Within SevenNet-l3i5 (machine-learned potential), a sheet of AlGa3P2Br2 (remark: doubtful: the cell and its end members may not have kept one structure) is found to have an alloy formation energy referenced to the corresponding Al2PBr and Ga2PBr sheets of -12.14 meV atom⁻¹.